crystal  space group  case  method  result
La₆TiNbBi₁₀  P3̄1m  -0.5% biaxial strain parallel to (0001)  r²SCAN  D(E) averaged from about 0.4 eV below to about 0.4 eV above E_F 0.496 states/eV per atom
ordered Mg₀.₂₅Cd₀.₅Zn₀.₂₅Se  P1  -  PET-OMAD-S+D3(BJ) (machine-learned potential)  Voigt–Reuss–Hill shear modulus 15.75 GPa; Hill-averaged Young's modulus 43.20 GPa; ν (Hill average) 0.372; polycrystalline longitudinal sound velocity 3.858 km/s; transverse sound velocity v_t of the polycrystalline aggregate 1.743 km/s; elastic-constant Debye temperature T_D 199.5 K